First-principles data

LuTe [P63/mmc] by DFT-PBEsol => N(E) within ~0.2 eV of EF 0.781 states/eV per atom, mean carrier speed at the Fermi energy 4.108 10⁵ m/s, energy difference ΔE vs. the rock salt (B1) structure -55.01 meV per atom
trigonal Ga2NP [P3m1], on the lattice of Al2NP by DFT (LDA) => N(E) within ~0.2 eV of EF 0.084 states/eV per atom
Hf2MoRu3Si3 [Amm2] by DFT-PBE => N(E) within ~0.2 eV of EF 0.590 states/eV per atom
tetragonal TiNbN2 [P4/mmm], -0.5% uniaxial strain along [110] by DFT-PBEsol => N(E) within ~0.2 eV of EF 0.445 states/eV per atom, mean carrier speed at the Fermi energy 8.199 10⁵ m/s
PdMn [P4/mmm], on the lattice of NiMn by DFT (LDA) => N(E) within ~0.2 eV of EF 0.862 states/eV per atom, spin polarisation in the vicinity of the Fermi level -34.77 %, highest spin magnetic moment among all atomic sites 3.426 μB; vs lab value: unstrained PdMn (CuAuI type, P4/mmm): ordered moment 4.4 μB (for Mn, 298 K, neutron diffraction)
alpha-hafnium metal by WC => N(E) within ~0.2 eV of EF 0.822 states/eV per atom, mean carrier speed at the Fermi energy 3.762 10⁵ m/s
delafossite PdCoO2 by DFT-PBEsol (remark: doubtful) => N(E) within ~0.2 eV of EF 0.211 states/eV per atom
tetragonal TaRhCo2 [P4/mmm], +1.5% biaxial strain in the (100) plane, other dimensions held by AM05 => N(E) within ~0.2 eV of EF 0.896 states/eV per atom, mean carrier speed at the Fermi energy 2.915 10⁵ m/s